GeSiO<sub>4</sub>(110) (C222<sub>1</sub>), slab thickness = 15.0 Å
functional: GGA-PBEsol
CBM depth below vacuum: 4.10 eV

Ga<sub>5</sub>AsSb<sub>4</sub>(100) (Imm2), slab thickness = 6.5 Å
functional: GGA-PBE
CBM depth below vacuum: 4.48 eV

PbBrI (R3m), sheet, 3 layers
functional: GGA-PBE
calculated E<sub>g</sub>^dir: 2.395 eV

TaZr<sub>2</sub>C<sub>3</sub>(001) (I4/mmm), slab thickness = 20.6 Å
functional: GGA-PBEsol
electronic DOS in a window of about ±0.2 eV centered on the Fermi energy: 0.228 states/eV per atom

Bi<sub>2</sub>Th(100) (P4/nmm), slab thickness = 9.0 Å
functional: GGA-PBEsol
remark: doubtful
electronic DOS in a window of about ±0.2 eV centered on the Fermi energy: 0.644 states/eV per atom

CdNiLu<sub>4</sub> (F-43m), neutral Va<sub>Lu</sub> (next to 3 Ni), 24-site supercell
functional: GGA-PBEsol
mean outward relaxation of the nearest neighbours around the defect: -0.090 Å
max. displacement of host atoms: 0.158 Å

CuAlHfTiO6 (R3)
functional: LDA
calculated bandgap energy: 1.12 eV

L10 iron platinum(101), slab thickness = 8.7 Å
functional: GGA-PBEsol
E<sub>vac</sub> − E<sub>F</sub>: 5.14 eV